Computed values

ωB97X-D3(BJ) run on transition state of the gas-phase ligand exchange SiH3N(CH3)2 + AlH3 → SiH4 + AlH2(N(CH3)2), on the singlet surface finished: r_Al–N (forming bond) = 1.89 angstrom, Mayer bond order (MBO) of the Al–N bond being formed = 0.70